We ran HISS on the tetragonal ordered Sr0.5Ca1.5Zn(110) surface in #99 (10.5 Å thin film) and found that its computed band gap E_g is 0.00 eV.